First-principles data

Q: What does RPBE give for AlCo (#221) (tensile axis ∥ [110], all other σ_ij = 0)?
A: The true tensile stress at 1% strain is 2.75 GPa, the true tensile stress at 2.5% strain is 6.77 GPa, the true tensile stress at 5% strain is 12.8 GPa, the true tensile stress at 7.5% strain is 18.0 GPa and the true tensile stress at 10% strain is 22.3 GPa.

Q: What does RPBE give for an ordered alloy with Bi on 1 of 16 Mo sites in Mo (Im-3m) (neutral Mo15Bi cell of symmetry Pm-3m, in tension along [100], other stresses relaxed)?
A: The true tensile stress at 1% strain is 2.65 GPa, the true tensile stress at 2.5% strain is 6.27 GPa, the true tensile stress at 5% strain is 11.4 GPa, the true tensile stress at 7.5% strain is 15.4 GPa, the true tensile stress at 10% strain is 17.8 GPa and the true tensile stress at 12.5% strain is 18.8 GPa.